Computed values

[DD-r²SCAN] β-Si3N4, vacancy on the nitrogen sublattice adjacent to a carbon substitutional on nitrogen, on the N site with 3 Si neighbours at a mean 1.73 Å and the N site with 3 Si neighbours at a mean 1.74 Å, net spin 1 μB at charge -1 and 0 μB at charge -2, in a metastable form at charge -2 (remark: the pair isn't bound at some charges): (−1/−2) CTL above the VBM = 4.57 eV, (−1/−2) CTL below the CBM = 2.38 eV
[HISS] a regular Si-Si bond with added O near the interface of SiO2 on Si(001) (model 2), 1.9 Å into the Si from interface 1 (remark: one site in one model; not checked against measurements): binding energy of O relative to a free O atom (positive if bound), charge state 0 before and after binding = 7.43 eV, oxygen binding energy referenced to the free atom for a Fermi level at the silicon valence band edge (positive when bound) = 7.43 eV, oxygen binding energy referenced to the free atom for a Fermi level in the middle of the silicon band gap (positive when bound) = 7.43 eV, BE relative to gas-phase atomic O (EC − EF = 0 in Si, positive = favorable binding) = 7.43 eV
[RPBE] θ-TaN, vacancy-assisted diffusion of substitutional tungsten on tantalum sites, path: the lowest for long-range travel along one line (remark: a rival form or path lies close; not checked against measurements): lowest principal value of the migration dipole tensor, P_saddle − ⟨P_ground⟩ with the ground state averaged over its orientations (positive when it dilates the lattice) = -1.4 eV, intermediate principal component of the activation elastic dipole, saddle point minus orientation-averaged ground state (positive if it expands the crystal) = 9.1 eV, largest eigenvalue of ΔPij = Pij(saddle) − ⟨Pij(ground state)⟩ averaged over orientations (positive for lattice expansion) = 14.4 eV
[LAK on r²SCAN geometries] MgZnO2 (Pmc21) with Ce replacing 12.5% of the Mg atoms, i.e. 2.6×10²¹ Ce atoms per cm³, ordered alloy, periodic array of neutral dopants, at the undoped r2SCAN lattice, no spin-orbit coupling (remark: the same calculation in HSE06 missed its lab check): theoretical band gap change of the undoped host at the same electron concentration in a jellium background = -0.029 eV, increase in the absorption threshold energy on adding the same number of electrons to the undoped host in jellium = 1.556 eV, electron optical effective mass (undoped host, same electron concentration, jellium background) = 0.595 m₀, bare plasma energy of the jellium-doped host at the same electron density = 2.48 eV
[r²SCAN on HSE06 geometries] monoclinic HfO2 (space group P21/c), Ba on Hf's site next to C on O's site, charge +1, spin 1/2, on the O site with 3 Hf at a mean 2.08 Å, about C1 symmetry, nucleus: Hf with 7 O at 2.01 to 2.25 Å, 3.15 Å from the atom with the most spin (remark: this charge is never the stable one): net unpaired spin inside the atomic Voronoi polyhedron = 0.015 electrons
[r²SCAN ΔSCF on HSE06 geometries] Al2O3 on indium-terminated (001) InP, P atom (bonded to 1 P at 2.16 Å and 3 In at 2.48 to 2.70 Å; bonded to the added P; 2.4 Å into the InP from the interface) at P on In's site (charge +2; 0.4 Å into the InP from the interface) in a stack (remark: atoms' shifts narrowly missed their lab check; one small model of the interface; includes a wider rearrangement of the stack; atoms move off their sites): P 2p core-level shift relative to the same atom in the defect-free structure = 1.30 eV
[HSE06 on r²SCAN geometries] a-In-Zn-O (cation ratio In:Zn = 2:1), O atom (bonded to 2 In and 1 Zn; to 2 In and 2 Zn without the defect; 3.45 Å from the defect) at interstitial H (charge -1; as H on metal; nearest metals In at 2.0 Å, In at 2.1 Å, In at 2.8 Å, In at 3.0 Å and Zn at 3.0 Å) (remark: such values missed their lab check; a learned potential made the glass; usually not the lowest form at this charge; includes a lasting rearrangement of the glass): ¹⁷O quadrupole coupling constant (C_Q) = 3.38 MHz
[transition-state theory on PBEsol with r²SCAN+rVV10's prefactor] single platinum adatom at the B-type step edge, with its triangular microfacet, on aluminum (111) (remark: the same calculation in r2SCAN+rVV10 missed its lab check on barriers; the adatom is metastable, as it's lower once it enters or rearranges the surface): hopping rate per path for step descent at 25 °C = 64 s⁻¹, hopping rate per path for step descent at 100 °C = 8400 s⁻¹, hopping rate per path for step descent at 250 °C = 2.2e+06 s⁻¹, hopping rate per path for step descent at 400 °C = 4.7e+07 s⁻¹
[r²SCAN+rVV10] amorphous-phase Al3O3N, one triplet O2 molecule, at one cell's bottleneck, centred 1.4 Å from the nearest atom of the undisturbed glass, closest contact O to Al 2.03 Å, at the transition state (remark: a learned potential made the glass; bonds of the glass change; the search can miss sites where the gas takes an electron or reacts; for the intact gas, which may also react with the glass; the gas reacts beyond the saddle; the gas is partly an ion, which semilocal DFT favours; some of the gas's spin passes to the glass): atoms-in-molecules (AIM) net molecular charge = -0.47 e, retained fraction of the free molecule's spin moment, m/m_free = 0.78, bond distance within the molecule = 1.278 angstrom, greatest distance moved by any atom of the glass = 1.13 angstrom, deformation energy of the glass = 2.53 eV, ΔE_strain remaining in the host after gas removal = 0.84 eV
[harmonic transition-state theory on RPBE//rev-vdW-DF2] the reaction Rh(C2H4)(Cp)* → Rh(C2H4)* + (Cp)* on Rh(100) (remark: a bond is so stretched that an adsorbate may be little more than its pieces; a pose with a barely broken bond is lower; the barrier may be far too high, as the path may not begin at the reactant's lowest pose): log10 kf(200 °C) in s⁻¹ = 8.0, log10 kf(300 °C) in s⁻¹ = 9.0, log10 kf(400 °C) in s⁻¹ = 9.7
[HSE06] Si on Ga's site with added H near the interface of Al2O3 on GaN(0001), 0.9 Å into the GaN from interface 1, the Ga face, (0001), of GaN against Al2O3 (remark: one site in one model; the passivant doesn't stay bonded at the defect): total spin magnetization in charge state +2 = 0.00 Bohr magnetons
[HISS + one-dimensional multiphonon theory with HSE06 coupling] hexagonal La2O3 (space group P-3m1), Sb on La's site, net spin 1 μB at charge -1 and 0 μB at charge -2, in a metastable form at charge -1 (remark: one charge is never the lowest (negative U); depends on where the coupling is taken; such values missed their lab check badly, and real capture can be far faster): electron capture cross section by direct multiphonon emission at 300 K for the defect in charge state -1 = 4.1e-18 cm²
[binary-encounter-Bethe (BEB) theory on Hartree-Fock orbitals with an ωB97M-V threshold] gaseous PtCl2(cod), name: dichloro(1,5-cyclooctadiene)platinum (remark: not checked against measurements): maximum total electron ionization cross section σ_max = 29.9 Å², energy of the electron-impact ionisation cross-section maximum = 75 eV
[RPBE] Y2O3 (space group Ia-3, No. 206), bixbyite-type structure, in tension along [100], other stresses relaxed (remark: past the first instability in r2SCAN): true tensile stress σ at ε = 20% = 32.9 GPa, true tensile stress σ at ε = 20.6% = 33.3 GPa, true tensile stress σ at ε = 21.2% = 33.6 GPa
[harmonic transition-state theory on rev-vdW-DF2] the reaction CH3CH2OH* → CH2CH2OH* + H* on Ru(0001) precovered with 2.9 CH2CHCH2 per nm², 1.02 nm² cell (remark: this method missed its lab check on clean surfaces' barriers; any barrier to entering the layer is left out): log10 of the reactive sticking coefficient at 300 °C, neglecting site blocking by the layer = -5.9
[HSE06-D3(BJ)//r²SCAN+rVV10 with a ωB97M-V cluster correction] low-cristobalite SiO2(101) carrying 4.9 single silanol (≡Si–OH) sites per nm², etch step (*NH)Si(CH3)3 + HF(g) → *NH2 + SiF(CH3)3(g) (HF breaking the last Si-N back bond), 1.63 nm² cell (remark: r2SCAN+rVV10 missed its lab check on barriers; a higher saddle may lie on the way; the saddle covers only a later part of the step; the saddle covers only part of the step): reverse barrier from the adsorbed products = 0.94 eV